Computed values

Nb3Mo3CoAl in R3, Pd substituting for Co, 1 in 4 / HSE06 / density of states within about 0.4 eV of the Fermi level: 0.658 states/eV per atom / spin polarisation near the Fermi level: 6.63 % / net spin moment of the cell: 9.11 μB / largest spin moment on one atom: 2.232 μB
intermetallic Ru2RhCo5 in #156 / v2-sregTM / density of states within about 0.4 eV of the Fermi level: 1.098 states/eV per atom / spin polarisation near the Fermi level: -15.44 % / largest spin moment on one atom: 1.817 μB
intermetallic La2Pt3Al4Sn in #115 / HSE06 / density of states within about 0.4 eV of the Fermi level: 0.480 states/eV per atom
V2NAs in P63/mmc, Sn substituting for V, 1 in 16 / LDA / density of states within about 0.4 eV of the Fermi level: 0.795 states/eV per atom